First-principles data

Formula	Space group	System	Functional	Remark	Result
VTe2	P-3m1	-	PBEsol+DMFT	-	highest long-lived on-site d-electron moment in the paramagnetic (PM) phase 1.221 μB; max. instantaneous d moment 2.204 μB; mass enhancement factor 2.237
L12 CrPt3	Pm-3m	+0.75% isotropic strain within the (110) plane	PBEsol+DMFT	-	highest long-lived on-site d-electron moment in the paramagnetic (PM) phase 3.575 μB; max. instantaneous d moment 3.807 μB
fluorite-type CrO2	-	-	PBEsol+DMFT	-	highest long-lived on-site d-electron moment in the paramagnetic (PM) phase 2.069 μB; max. instantaneous d moment 2.395 μB
ilmenite NaNbO3	-	-	PBEsol+DMFT	-	highest long-lived on-site d-electron moment in the paramagnetic (PM) phase 0.061 μB; max. instantaneous d moment 1.363 μB
Ta2Nb4AsP5	Cm	-	PBEsol+DMFT	-	highest long-lived on-site d-electron moment in the paramagnetic (PM) phase 0.069 μB; max. instantaneous d moment 1.720 μB; mass enhancement factor 1.053
Mn4Fe2AlPb	I4/mmm	-	PBEsol+DMFT	-	highest long-lived on-site d-electron moment in the paramagnetic (PM) phase 2.531 μB; max. instantaneous d moment 2.984 μB
ZrNi2P2	I4/mmm	+1% biaxial strain in the (100) plane, other dimensions held	PBEsol+DMFT	-	highest long-lived on-site d-electron moment in the paramagnetic (PM) phase 0.033 μB; max. instantaneous d moment 0.956 μB; mass enhancement factor 1.082
PdPtH6	R-3	-	PBEsol+DMFT	-	highest long-lived on-site d-electron moment in the paramagnetic (PM) phase 0.029 μB; max. instantaneous d moment 0.813 μB; mass enhancement factor 1.021
SrRhFeB2	I-4m2	-	PBEsol+DMFT	-	highest long-lived on-site d-electron moment in the paramagnetic (PM) phase 0.466 μB; max. instantaneous d moment 1.748 μB; mass enhancement factor 1.395
W5Mo	P-3m1	-	PBEsol+DMFT	-	highest long-lived on-site d-electron moment in the paramagnetic (PM) phase 0.000 μB; max. instantaneous d moment 1.714 μB; mass enhancement factor 1.016
V2ZnN	R-3m	constrained to the Ti2ZnN lattice	PBEsol+DMFT	-	highest long-lived on-site d-electron moment in the paramagnetic (PM) phase 0.329 μB; max. instantaneous d moment 1.921 μB; mass enhancement factor 1.421
rock-salt TiC	Fm-3m	+0.5% uniaxial strain along [110]	PBEsol+DMFT	-	highest long-lived on-site d-electron moment in the paramagnetic (PM) phase 0.000 μB; max. instantaneous d moment 1.484 μB; mass enhancement factor 1.038
cobaltite (CoAsS)	-	-	PBEsol+DMFT	-	highest long-lived on-site d-electron moment in the paramagnetic (PM) phase 0.000 μB; max. instantaneous d moment 1.327 μB
ScTiB4	P6/mmm	m/n superlattice, m = 1, n = 1	PBEsol+DMFT	-	highest long-lived on-site d-electron moment in the paramagnetic (PM) phase 0.037 μB; max. instantaneous d moment 1.539 μB; mass enhancement factor 1.044
FeNiP	P-62m	+5.4% [11-20]/[0001] shear strain	PBEsol+DMFT	-	highest long-lived on-site d-electron moment in the paramagnetic (PM) phase 1.179 μB; max. instantaneous d moment 2.030 μB; mass enhancement factor 2.782
MgMn2O3	Immm	-	PBEsol+DMFT	not the ground state	highest long-lived on-site d-electron moment in the paramagnetic (PM) phase 4.842 μB; max. instantaneous d moment 4.858 μB